Calculations on Rb3SrIO6 (space group No. 146) with DFT-r2SCAN yield a magnetic moment of 0.0 μB per atom. Calculations on GdPS4 (space group I41/acd) with DFT-r2SCAN (remark: the magnetic order is undecided) yield a magnetic moment of 0.0 μB per atom.